First-principles data

clean amorphous InGaZnO$_{4}$ surface, C atom (in C4H10Al; bonded to 3 H and C; C-C 1.54 Å) of reacted AlEt3 (split into C4H10Al (on O) and C2H5 (on Ga)), adsorbate coverage of 0.86 per nm² | PBEsol ΔSCF on r2SCAN+rVV10 geometries (remark: its lab check passed, but had no case like this; one small patch, and a learned potential made the glass; other products may be lower) | core-level C 1s binding energy (from the vacuum level of the adsorbate-free surface, calibrated to one measured line): 290.15 eV
Ru(0001), with a full layer of H in fcc hollows, C atom (in C2H3; bonded to 2 H and C, and to Ru of the surface) of reacted C2H2 (turned into C2H3 (with H from the slab, on Ru)), coverage 0.99 per nm² | PBEsol ΔSCF on r2SCAN+rVV10 geometries (remark: other products may be lower) | core-level C 1s binding energy (from the Fermi level, calibrated to one measured line): 283.76 eV
a-Si$_{3}$N$_{4}$ with 4.3 NH$_{2}$/nm² and 4.3 NH/nm², C atom (in C9H10O2Ru; bonded to H, 2 C and Ru; one of 5 alike) of reacted RuCpEt(CO)2 (inserted into a surface Si-N bond), adsorbate coverage of 0.86 per nm² | HSE06 ΔSCF on r2SCAN+rVV10 geometries (remark: its lab check passed, but had no case like this; one small patch, and a learned potential made the glass; the surface is metastable, as it has a lower form; other products may be lower) | core-level C 1s binding energy (from the vacuum level of the adsorbate-free surface, calibrated to one measured line): 288.61 eV
bare Ir(111) surface, C atom (bonded to O and 2 C, and to Ir of the surface; C-O 1.41 Å, C-C 1.44 to 1.50 Å, C-surface Ir 2.17 Å) of intact adsorbed acetylacetone (enol), adsorbate coverage of 0.98 per nm² | PBEsol ΔSCF on r2SCAN+rVV10 geometries (remark: its lab check passed, but had no case like this) | core-level C 1s binding energy (from the Fermi level, calibrated to one measured line): 285.89 eV
am-Al$_{2}$O$_{3}$ with a surface OH concentration of 7.2 per nm², C atom (bonded to 3 H and Si; C-Si 1.88 Å) of intact adsorbed SiMe2(NMe2)2, adsorbate coverage of 0.90 per nm² | HSE06 ΔSCF on r2SCAN+rVV10 geometries (remark: its lab check passed, but had no case like this; one small patch, and a learned potential made the glass; the surface is metastable, as it has a lower form) | core-level C 1s binding energy (from the vacuum level of the adsorbate-free surface, calibrated to one measured line): 290.28 eV
α-cristobalite SiO$_{2}$(101) surface with 2.4 OSi(CH3)3 and 2.4 OH groups per nm², C atom (in a molecule with no bond to the surface; bonded to H, O and 2 C) of intact adsorbed iPrOH, adsorbate coverage of 0.61 per nm² | PBEsol ΔSCF on r2SCAN+rVV10 geometries (remark: its lab check passed, but had no case like this; one of several forms of this termination) | core-level C 1s binding energy (from the vacuum level of the adsorbate-free surface, calibrated to one measured line): 291.33 eV
clean monoclinic ZrO$_{2}$($\bar{1}$11) surface, C atom (in C6H18N3Zr; bonded to 3 H and N; C-N 1.46 Å) of reacted Zr(NMe2)4 (split into C6H18N3Zr (on O and Zr) and C2H6N (on Zr)), adsorbate coverage of 0.75 per nm² | PBEsol ΔSCF on r2SCAN+rVV10 geometries (remark: its lab check passed, but had no case like this; other products may be lower) | core-level C 1s binding energy (from the vacuum level of the adsorbate-free surface, calibrated to one measured line): 289.94 eV
clean TiN(100), C atom (bonded to H, 2 C and Pt) of intact adsorbed Pt(MeCp)Me3, adsorbate coverage of 0.86 per nm² | PBEsol ΔSCF on r2SCAN+rVV10 geometries (remark: its lab check passed, but had no case like this; partly dissociated, with a bond stretched by over 18%) | core-level C 1s binding energy (from the Fermi level, calibrated to one measured line): 284.42 eV
hydroxylated monoclinic HfO2(-111), with 2.3 terminal OH and 2.3 bridging OH per nm², C atom (bonded to O and W, and to O of the surface) of intact adsorbed W(CO)6, coverage 0.76 per nm² | HSE06 ΔSCF on r2SCAN+rVV10 geometries (remark: its lab check passed, but had no case like this; a bond of the surface opens; less sure, as electrons probably drifted into a level that the hole pulls down) | core-level C 1s binding energy (from the vacuum level of the adsorbate-free surface, calibrated to one measured line): 292.56 eV
clean Si-Co-Si trilayer-terminated CoSi$_{2}$(111), C atom (bonded to 3 H and C; one of 4 alike) of intact adsorbed Hf(NEtMe)4, adsorbate coverage of 0.91 per nm² | r2SCAN ΔSCF on r2SCAN+rVV10 geometries (remark: its lab check passed, but had no case like this; the hole is probably overscreened in this small cell) | core-level C 1s binding energy (from the Fermi level, calibrated to one measured line): 285.41 eV
clean RuAl(110), C atom (bonded to 2 H and 2 C) of intact adsorbed (2,4-dimethylpentadienyl)(ethylcyclopentadienyl)ruthenium, adsorbate coverage of 1.00 per nm² | PBEsol ΔSCF on r2SCAN+rVV10 geometries (remark: its lab check passed, but had no case like this; partly dissociated, with a bond stretched by over 18%) | core-level C 1s binding energy (from the Fermi level, calibrated to one measured line): 284.87 eV
gaseous ethylbenzene (PhEt), C atom (bonded to H and 2 C; the 3rd highest in binding energy of 3 such; one of 2 alike), isolated gas-phase molecule | HSE06 ΔSCF on r2SCAN+rVV10 geometries | core-level C 1s binding energy (from the vacuum level, calibrated to one measured line): 290.03 eV | core-level C 1s binding-energy shift (relative to C bonded to 4 H in gaseous CH4): -0.81 eV